First-principles data

K₂PdTe₂ (space group Immm) by GGA-PBE -> total magnetic moment per atom 0.0 μ_B/atom
NiMnI₂ (space group P3m1) by r²SCAN+rVV10 -> maximum atomic magnetic moment μ_max 4.12 μ_B, μ0M 0.00 T, FM stabilisation energy against the most favourable competing order -1 meV per magnetic atom